We ran optB88-vdW//rev-vdW-DF2 on the H-transfer step from adsorbed NH2N to the Ru(0001) surface, NH2N* → NHN* + H* (remark: the same calculation in rev-vdW-DF2 missed its lab check) and found that its activation barrier from the adsorbed reactant is 1.12 eV.